DFT results

We ran PBE0-D3(BJ)//ωB97X-D3(BJ) on gaseous RuBr(CO)2⁺ (singlet, cation of: bromodicarbonylruthenium) and found that its S–T gap E_triplet − E_singlet (without ZPVE) is 0.32 eV.

When gaseous HfCp⁺ (singlet, cation of: (cyclopentadienyl)hafnium) is calculated with ωB97M-V//ωB97X-D3(BJ) (remark: a ground state's spin is unsure; spin-contaminated), the S–T gap E_triplet − E_singlet (without ZPVE) is 0.14 eV.

We ran B2GP-PLYP-D3(BJ)//ωB97X-D3(BJ) on gaseous RhS2⁻ (singlet, anion of: rhodium disulfide) (remark: a ground state's spin is unsure; lacks the spin-orbit correction) and found that its S–T gap E_triplet − E_singlet (without ZPVE) is 0.21 eV and its electronic energy difference E(quintet) − E(singlet) is 0.85 eV.

We ran PBE0-D3(BJ)//ωB97X-D3(BJ) on gaseous Ru(CO)2(PMe3) (name: dicarbonyl(trimethylphosphine)ruthenium) and found that its S–T gap E_triplet − E_singlet (without ZPVE) is 0.30 eV.

When gaseous Hf(MeCp)2Me⁻ (singlet, anion of: methylbis(methylcyclopentadienyl)hafnium) is calculated with r2SCAN-D4//ωB97X-D3(BJ), the S–T gap E_triplet − E_singlet (without ZPVE) is 0.17 eV.

We ran r2SCAN-D4//ωB97X-D3(BJ) on gaseous MoCl3Br2⁺ (singlet, cation of: dibromotrichloromolybdenum) (remark: a ground state's spin is unsure) and found that its S–T gap E_triplet − E_singlet (without ZPVE) is 0.58 eV.

When gaseous Ru(CO)2(PF3) (name: dicarbonyl(trifluorophosphine)ruthenium) is calculated with B2GP-PLYP-D3(BJ)//ωB97X-D3(BJ), the S–T gap E_triplet − E_singlet (without ZPVE) is 0.50 eV.

When gaseous Se(vinyl)⁺ (singlet, rearranged, cation of: vinylselenium) is calculated with ωB97M-V//ωB97X-D3(BJ) (remark: a ground state's spin is unsure), the S–T gap E_triplet − E_singlet (without ZPVE) is 0.12 eV.

We ran B2GP-PLYP-D3(BJ)//ωB97X-D3(BJ) on gaseous Ta(NtBu)(NEtMe) (name: (tert-butylimido)(ethylmethylamido)tantalum) and found that its S–T gap E_triplet − E_singlet (without ZPVE) is 0.57 eV.

When gaseous CHCl (name: chloromethylene) is calculated with ωB97M-V//ωB97X-D3(BJ) (remark: a ground state's spin is unsure), the S–T gap E_triplet − E_singlet (without ZPVE) is 0.30 eV.

When gaseous Zr(MeCp)2(OMe)⁻ (singlet, anion of: methoxobis(methylcyclopentadienyl)zirconium) is calculated with PBE0-D3(BJ)//ωB97X-D3(BJ) (remark: more diffuse functions might bind the anion more), the S–T gap E_triplet − E_singlet (without ZPVE) is 0.22 eV.

When gaseous HfI2 (name: hafnium diiodide) is calculated with r2SCAN-D4//ωB97X-D3(BJ), the S–T gap E_triplet − E_singlet (without ZPVE) is 0.11 eV.

We ran PBE0-D3(BJ)//ωB97X-D3(BJ) on gaseous Rh(Me-amd) (name: (N,N'-dimethylacetamidinato)rhodium) (remark: a ground state's spin is unsure) and found that its S–T gap E_triplet − E_singlet (without ZPVE) is 0.04 eV.

When gaseous Rh(O2CH)2⁺ (singlet, cation of: bis(formato)rhodium) is calculated with r2SCAN-D4//ωB97X-D3(BJ) (remark: a ground state's spin is unsure), the S–T gap E_triplet − E_singlet (without ZPVE) is -0.16 eV.

We ran ωB97M-V//ωB97X-D3(BJ) on gaseous HfCpCl2⁻ (singlet, anion of: dichloro(cyclopentadienyl)hafnium) (remark: a ground state's spin is unsure) and found that its S–T gap E_triplet − E_singlet (without ZPVE) is 0.17 eV.

We ran r2SCAN-D4//ωB97X-D3(BJ) on gaseous Rh(CNMe)⁻ (singlet, anion of: (methyl isocyanide)rhodium) and found that its S–T gap E_triplet − E_singlet (without ZPVE) is 0.65 eV.